First-principles data

formula	space group	theory	effective mass of electrons [m_e]
zinc-blende SnC	F-43m	LDA	0.08